With r²SCAN+rVV10, we obtain for a shorted capacitor of polar (Pca21) Hf0.5Zr0.5O2 (001) between Ti-ended TiN(111) electrodes (8 cation planes thick, ordered alloy, rock-salt TiN strained to fit the film, abrupt single-domain model, polarization counted from cubic fluorite, with Ru in place of the metal of the electrode's first plane at its top interface, polarized toward the top interface, planes counted from the interface that the polarization points away from) (remark: not checked against measurements) a DOS at the Fermi level in cation layer 7 of 0.0017 per eV per cation and a DOS at the Fermi level in cation layer 8 of 0.025 per eV per cation.